First-principles data

Nb3VO8 in C222 | DFT-LDA | mean nearest-neighbour (NN) distance of vanadium for a coordination number of 6 1.980 Å
TiV2TaO8 in Pm | r²SCAN | mean nearest-neighbour (NN) distance of vanadium for a coordination number of 6 1.973 Å
VNbO5 in C2/m | r²SCAN | mean nearest-neighbour (NN) distance of vanadium for a coordination number of 6 2.051 Å
HfZrVTiO8 in Cmm2 | GGA-PBE | mean nearest-neighbour (NN) distance of vanadium for a coordination number of 6 2.002 Å
ordered Hf0.5Ti0.5VO4 in P2 | GGA-PBE | mean nearest-neighbour (NN) distance of vanadium for a coordination number of 6 1.942 Å
TaNb4VN6 in Amm2 | r²SCAN | mean nearest-neighbour (NN) distance of vanadium for a coordination number of 6 2.158 Å
TiV3O8 in P2/m | GGA-PBEsol | mean nearest-neighbour (NN) distance of vanadium for a coordination number of 6 1.916 Å
Ti2Ta2NbVC6 in Amm2 | r²SCAN | mean nearest-neighbour (NN) distance of vanadium for a coordination number of 6 2.185 Å